Calculated properties

BaK2S2 in P-3m1 (-0.5% uniaxial strain along [11-20]) was studied in PBEsol (remark: doubtful), where its direction-averaged hole mass mh (harmonic mean) equals 2.485 m0.
ordered WS1.75Te0.25 in No. 8 was studied in GLLB-SC, where its direction-averaged hole mass mh (harmonic mean) equals 0.772 m0.
Within r²SCAN, Pb7GeO8 in No. 8 (at the lattice parameters of Sn7GeO8) (remark: doubtful) is found to have a direction-averaged hole mass mh (harmonic mean) of 3.611 m0.
BaSr2MgGe2O8 in No. 164 (under biaxial strain of -3% in the (0001) plane) was studied in PBE (remark: doubtful), where its direction-averaged hole mass mh (harmonic mean) equals 1.481 m0 and its strain energy Es equals 16.69 meV/atom.
Within PBEsol, ordered InGa0.5Al0.5S3 in No. 146 is found to have a direction-averaged hole mass mh (harmonic mean) of 0.634 m0.
ordered MgGe0.5Si0.5O3 in No. 146 was studied in PBE, where its direction-averaged hole mass mh (harmonic mean) equals 2.198 m0.
α-quartz SiO2 (under biaxial strain of -0.5% in the (0001) plane) was studied in LAK (remark: doubtful), where its direction-averaged hole mass mh (harmonic mean) equals 3.273 m0.
LaYAl2O6 in I-42m was studied in PBEsol, where its direction-averaged hole mass mh (harmonic mean) equals 1.098 m0.
BaLa2ZrO6 in No. 14 (uniaxial strain ∥ [010]: -1%) was studied in PBEsol (remark: doubtful), where its direction-averaged hole mass mh (harmonic mean) equals 3.063 m0.
Within PBEsol, ordered Mg0.375Cd0.625O in No. 6 (remark: doubtful) is found to have a direction-averaged hole mass mh (harmonic mean) of 0.483 m0.
YScGaN3 in P3m1 was studied in PBEsol, where its direction-averaged hole mass mh (harmonic mean) equals 0.615 m0, its GH equals 81.12 GPa, its Young's modulus E in the Hill approximation equals 213.7 GPa, its elastic constant C11 equals 347.9 GPa and its elastic constant C12 equals 140.2 GPa.
Al7P2As5 in No. 160 was studied in LDA, where its direction-averaged hole mass mh (harmonic mean) equals 0.278 m0.
SnGeO4 in P321 (at 1 GPa) was studied in PBEsol, where its direction-averaged hole mass mh (harmonic mean) equals 1.515 m0.
Within rev-vdW-DF2, ScBN2 in No. 156 is found to have a direction-averaged hole mass mh (harmonic mean) of 1.120 m0.
Within PBEsol, ordered ZnSe0.5Te0.5 in No. 156 is found to have a direction-averaged hole mass mh (harmonic mean) of 0.178 m0.
YSc2InN4 in I4/mmm was studied in revPBE (remark: doubtful), where its direction-averaged hole mass mh (harmonic mean) equals 0.531 m0.
Within PW91, ordered Ga0.75Al0.25P0.75As0.25 in No. 160 (under biaxial strain of -3% in the (11-20) plane) is found to have a direction-averaged hole mass mh (harmonic mean) of 0.258 m0.
Within GFN1-xTB (tight binding), β-Si3N4 in No. 176 (under biaxial strain of +0.5% in the (0001) plane) is found to have a direction-averaged hole mass mh (harmonic mean) of 1.718 m0, a strain energy Es of 0.734 meV/atom and a mean biaxial stress (tension positive) of 2.049 GPa.
Within PBE, BaCdF2Cl2 in R-3m (remark: doubtful) is found to have a direction-averaged hole mass mh (harmonic mean) of 8.415 m0.
Within PBEsol, Pt3ZnO6 in No. 65 (remark: doubtful) is found to have a direction-averaged hole mass mh (harmonic mean) of 0.808 m0.
ordered Sn0.5Si0.5O2 in No. 3 (at 3 GPa) was studied in revPBE+D3(BJ), where its direction-averaged hole mass mh (harmonic mean) equals 2.204 m0.
Ga5AlP6 in Cm (+1% biaxial strain in the (001) plane) was studied in GLLB-SC, where its direction-averaged hole mass mh (harmonic mean) equals 0.262 m0.
Within PBE, cotunnite-type SrH2 (under biaxial strain of -2.4% in the (001) plane) is found to have a direction-averaged hole mass mh (harmonic mean) of 2.845 m0, a strain energy Es of 4.427 meV/atom and a mean biaxial stress (tension positive) of -1.916 GPa.
As measured, SiC (6H, P63mc) has a hole mass of 1 m_e (p-type, Hall measurements). Within PBEsol+D3(BJ), moissanite-6H (SiC) (under biaxial strain of +1% in the (0001) plane) is found to have a direction-averaged hole mass mh (harmonic mean) of 0.608 m0.